Computed values

With r2SCAN+rVV10, we obtain for Mo$_{5}$B$_{2}$Sb in I4/mcm, No. 140 a density of 9.40 g/cm³, a cohesive energy of 5.80 eV/atom and a states at Fermi level of 0.66 per eV per atom. Calculations on CdZn$_{25}$OS$_{25}$ in R3, No. 146 with DFT-PBEsol yield a formation energy of -0.83 eV/atom. With VASP (HSE06 on PBE+U geometries), we obtain for 10-nm-thick Sr-doped Ga$_{18}$In$_{18}$N$_{36}$ a level above the valence edge of 0.8182 eV, a barrier to electron capture of 0.0597 eV and a log10 of the SRH lifetime of -9.32 s. With PET-OMat corrected by r2SCAN, by classical dynamics, we obtain for NaTmF$_{4}$ in I4$_{1}$/amd, No. 141 (remark: an upper limit) a log ionic conductivity of F (or its upper limit) at 800 K in the perfect crystal of -1.91 log₁₀ of S/cm. Calculations on NaBaLaCl$_{6}$ in P3, No. 143 with DFT-HSE06 yield a calculated band gap of 6.12 eV. With a fit to the RPA's screening (on r2SCAN's bands), we obtain for SrCaO2 in R-3m an inverse range of the screening of 1.42 Å⁻¹. Calculations on ZrN electrode on a HfO$_{2}$/SiO$_{2}$ bilayer (1.8 nm/0.7 nm) with 3 oxygen-plane and 4 contact-plane vacancies with our DFT code (LDA) yield a threshold voltage of -0.0626 V, a channel charge of 12.2 10¹²/cm², an effective work function of 4.14 eV and a work of separation of 9.23 J/m². Calculations on the Zr$_{2}$Ga (112) surface in I4/mcm, No. 140 with DFT-r2SCAN yield a surface energy of 1.82 J/m2. With r2SCAN+rVV10, we obtain for the BaSrSb (112) surface in I4/mmm, No. 139 a surface energy of 0.62 J/m2. With r2SCAN+rVV10, we obtain for a neutral Cd vacancy (V$_\text{Cd}$) in Cs$_{2}$CdS$_{2}$ in I4/mmm, No. 139 (Cd-rich) a formation energy of 1.66 eV. With r2SCAN, of the electrons alone, at long wavelengths, we obtain for La$_{2}$GaAlO$_{6}$ in R$\bar{3}$, No. 148 a refractive index of 2.116 and a birefringence of 0.032. With DFT-r2SCAN, we obtain for Tl$_{3}$SeBr in Pnma, No. 62 a magnetic moment of 0.00 μB/atom. Calculations on Nb4N5 in I4/m with DFT-r2SCAN yield a mean surface energy of the equilibrium shape of 1.41 J/m², a share of the equilibrium shape on its main form of face of 61 %, a flatness of the equilibrium shape of 1.04, an elongation of the equilibrium shape of 1, a sphericity of the equilibrium shape of 0.83 and a formation energy of a 5 nm particle of -1.089 eV per atom. With DFT-r2SCAN, we obtain for ThHfN$_{2}$ in R$\bar{3}$m, No. 166 a formation energy of -1.80 eV/atom. Calculations on Cs2Li3InS4 in P4222 with DFT-r2SCAN yield a volume of 25.1 Å³/atom. With HSE06, with the vacuum from r2SCAN+rVV10, we obtain for the (010) surface of Be2Al3As3I4 in C2221 an ionisation energy by HSE06 of 5.52 eV and an electron affinity by HSE06 at the most stable face of 2.97 eV. Calculations on CdGa$_{2}$Se$_{2}$S$_{2}$ in R$\bar{3}$m, No. 166 with HSE06+D3 yield a magnetic moment of 0.00 μB/atom. With DFT-PBEsol, we obtain for FeSbS in P2$_{1}$/c, No. 14 a magnetic moment of 0.00 μB/atom. Calculations on WS2, doped with 10^20.6 cm⁻³ Ta, grown at 1100 °C with anion share 0.3 and 10^−3.5 bar of hydrogen, annealed at 425 °C with VASP (PBEsol) (remark: hydrogen from H2 or its compound with the anion, whichever gives it the lower chemical potential) yield a log10 of the holes per cm³ of 20.60, a log10 of the solubility per cm³ of 20.97 and a supersaturation of -0.303 eV. Calculations on RbZnP$_{3}$O$_{9}$ in R32, No. 155 with DFT-r2SCAN yield a formation energy of -2.31 eV/atom. With r2SCAN+rVV10, we obtain for the K$_{2}$CdI$_{2}$F$_{2}$ (001) surface in I4/mmm, No. 139 a semilocal electron affinity of 3.56 eV and a semilocal ionisation energy of 6.61 eV. Calculations on Rb$_{2}$LiBi in P6$_{3}$/mmc, No. 194 with HSE06+D3 yield a volume of 36.1 Å³/atom. Calculations on LaNiP in P63/mmc with DFT-r2SCAN yield a density of 6.61 g/cm³, an energy above competing phases of -56 meV/atom, a cohesive energy of 5.27 eV/atom and a states at Fermi level of 0.37 per eV per atom. With DFT-r2SCAN, we obtain for Ruddlesden-Popper K$_{3}$Zn$_{2}$F$_{7}$ a share of the equilibrium shape on its main form of face of 54 % and an elongation of the equilibrium shape of 1. Calculations on Zn$_{3}$(BO$_{3}$)(PO$_{4}$) in Cm, No. 8 with DFT-r2SCAN yield a formation energy of -2.11 eV/atom. With r2SCAN+rVV10, we obtain for La$_{2}$Pt$_{2}$H in Amm2, No. 38 a magnetic moment of 0.00 μB/atom. Calculations on Chevrel-phase TlMo$_{6}$S$_{8}$ with DFT-r2SCAN yield a volume of 19.7 Å³/atom. With DFT-r2SCAN, we obtain for Ho$_{2}$LuNi$_{2}$ in C2/m, No. 12 a formation energy of -0.36 eV/atom. With our DFT code (PBE), we obtain for Ag(100)|MgO|NiO at +2% strain a work function of 4.41 eV, an ordering energy of 136 meV, a film's stress of 5.64 N/m and a work of separation of 0.418 J/m². With DFT-r2SCAN, we obtain for Pb$_{5}$Sn$_{4}$Te$_{10}$ in R$\bar{3}$m, No. 166 a density of 7.21 g/cm³, an energy above competing phases of 20 meV/atom, a cohesive energy of 2.98 eV/atom and a states at Fermi level of 0.51 per eV per atom. Calculations on the (0001) surface of NbAsSe2 in R-3m with DFT-r2SCAN yield a surface energy of 0.04 J/m2. With DFT-r2SCAN, we obtain for CdI2-type GeI$_{2}$ in P$\bar{3}$m1, No. 164 an electronic permittivity by r2SCAN of 7.43.